Calculated properties

Calculations on a Zn atom (bonded to 5 O at 1.97 to 2.17 Å) in InGaZnO4 (amorphous) (defect-free quenched configuration #8) with HSE06 on r²SCAN geometries (remark: such values missed their lab check; a learned potential made the glass) yield a ⁶⁷Zn quadrupole coupling C_Q (eQV_zz/h) of -15.2 MHz.